DFT results

Ag4SbTe2 in C2, 121Sb Mössbauer spectrum | r²SCAN+rVV10 | Sb quadrupole interaction eQV_zz -5.21 mm/s | Sb-site Vzz 11.9 ×10²¹ V/m²